AgSbSeTe in P3m1, -2% biaxial strain in the (0001) plane by HSE06@PBE => computed band gap 0.61 eV
rhombohedral Mg3Zn4O7 in R3m, No. 160, +1% biaxial strain in the (11-20) plane by GGA-PBE => lattice constant a 3.286 Å, lattice constant c 56.49 Å, density 4.249 g/cm³, mean distance to the nearest neighbour 2.005 Å, shortest distance from Zn to its first shell of neighbours 2.009 Å, longest distance from Zn to its first shell of neighbours 2.019 Å
rhombohedral Y2GaInN4 in R3m, No. 160 by MACE-MPA-0+D3(BJ) (machine-learned potential) => lowest optical phonon at the zone centre (negative if imaginary) 49.43 cm⁻¹
ZrTiN2 in P4/mmm by PW91 => density of states within about 0.2 eV of the Fermi level 0.410 states/eV per atom, mean Fermi velocity 7.378 10⁵ m/s